DFT results

compound, space group, system, theory, remark, result
NbNiAl2, P4/mmm, "(110) surface, 6.0 Å film", r2SCAN meta-GGA, -, mean nearest-neighbour (NN) spacing 2.529 Å; separation of the film's two opposite outermost atomic planes 4.138 Å; minimum atomic pair distance r_min 2.391 Å
Mg2Pd3As2, #12, "neutral missing As atom (VAs), 28-site supercell, all Δμ = 0 relative to the elemental phases", MACE-MPA-0 (machine-learned potential), doubtful: it relaxed to a cell whose proportions differ from the given one's by over 8%, formation energy 1.07 eV
Y8Sb3Te4, #12, "P atom occupying a Te lattice site (PTe) (site 3 of 3), 1-in-8 replacement", GGA-PBEsol, -, ΔE_sub -0.77 eV
ScZrPd6, P4/mmm, "Ti substituting for Zr, 1 in 4", GGA-PBEsol, doubtful, DOS near EF (about ±0.4 eV) 0.397 states/eV per atom
Ba2Zn3In2, #12, "neutral missing Ba atom (VBa), simulation box of 28 atoms", GGA-PBEsol, -, average outward displacement of the defect's nearest neighbors 0.006 Å; largest displacement magnitude among host-lattice atoms 0.307 Å
La3Ni2Ge2, #71, -, BEEF-vdW, -, DOS near EF (about ±0.2 eV) 0.865 states/eV per atom
ScHfRhZn, #216, "neutral missing Zn atom (VZn), simulation box of 32 atoms", r2SCAN meta-GGA, -, DOS near EF (about ±0.4 eV) 0.616 states/eV per atom
SnGeBi2Se5, Cm, "(010) surface, 5.8 Å film", HISS+SOC, -, valence band maximum below the vacuum level 5.30 eV
Ga6Al2N3As5, #1, "O atom occupying a N lattice site (ON) (site 2 of 3), 1-in-6 replacement", GGA-PBEsol, doubtful, ΔE_sub -1.98 eV
Sc4Pd2AuGa, R-3m, "(10-10) surface, 4.0 Å film", PET-OMat-S (machine-learned potential), -, surface energy σ 1.23 J m-2
Ba3MoO6, #12, -, r2SCAN+D3(BJ)-ATM, -, calculated largest spacing between adjacent energy levels near the Fermi level 2.361 eV; calculated occupied-unoccupied gap 2.361 eV
(1 1 0) TiVZn4 surface, #123, 7.7 Å thick film, r2SCAN meta-GGA, doubtful, work function Φ 4.11 eV
Sr2Ca3Pd2, P-1, -, GGA-PBEsol, -, average volume per atom 31.0 A^3/atom
Pt4In7Fe, #71, short dopant–dopant distance, TM, -, DOS near EF (about ±0.4 eV) 0.490 states/eV per atom; spin polarization near the Fermi level -27.98 %; total spin moment ms of the cell 6.264 Bohr magnetons; max. atomic spin moment ms 3.137 Bohr magnetons
SnGeSi4, #164, "neutral Si-on-Sn antisite (SiSn), 36-site supercell, all Δμ = 0 relative to the elemental phases", r2SCAN meta-GGA, -, formation energy -0.55 eV
(0 1 0) ScTa2Ru surface, #71, 9.0 Å thick film, DFT-LDA, -, work function Φ 4.54 eV